Formula, Space group, Method, Remark, Formation energy per atom [eV/atom]
monoclinic Sr2Bi2O2Se3, #12, DFT (PBEsol), -, -1.55
monoclinic Ga2AlB2P5, #8, DFT (PBEsol), -, -0.28
monoclinic Fe6Co3Si2Ge, #12, DFT (PBEsol), doubtful: it relaxed to a cell whose proportions differ from the given one's by over 8%, -0.26
ZrNi2Si2, I4/mmm, DFT-LDA, doubtful: it includes the strain energy of another functional's geometry, -0.90